Calculated properties

[r2SCAN meta-GGA] Cd4HgSe5 [I-4m2] (remark: without LO-TO splitting): highest Γ-point phonon frequency = 195 cm-1
[mBEEF] RbCdBiF6 [#149]: formation energy from the elements = -2.59 eV atom⁻¹
[DFT (PBEsol)] CsH2I [#59], under biaxial strain of +0.8% in the (001) plane: softest optical mode frequency at q = 0 (negative if unstable) = -145.3 cm-1, mean high-frequency relative permittivity = 2.926, n_∞ (orientational average) = 1.711
[r²SCAN+rVV10] Cd4SO3 [#215] (remark: doubtful: the gap is so narrow that the bands may be crossed or inverted): calculated band gap = 0.04 eV
[r2SCAN meta-GGA] TaTiCN [#31]: mean atomic volume = 10.4 Å³/atom
[r2SCAN meta-GGA] NiP2 (nickel diphosphide) [#58]: Debye temperature Θ_D from the average sound velocity = 621.6 K
[PET-OMat-S (machine-learned potential)] Cs3RbN6I2 [P4]: formation energy from the elements = -0.71 eV atom⁻¹
[PET-OMat-S (machine-learned potential)] Li2MgHgN2 [#160]: mean atomic volume = 12.1 Å³/atom
[DFT (PBEsol)] AlInN2 [P-4m2], +3% uniaxial strain along [100]: mean atomic volume = 12.9 Å³/atom
[DD-RSH-CAM] TiSn2O6 [#162], keeping the ZrSn2O6 lattice: calculated band gap = 4.68 eV
[optB88-vdW] Cd3Hg2SeTe4 [#160] (remark: doubtful: it includes the strain energy of another functional's geometry): formation energy from the elements = -0.28 eV atom⁻¹
[DFT (PBEsol)] Ru2Pt [C2/c]: N(E) within ~0.2 eV of E_F = 1.033 states/eV per atom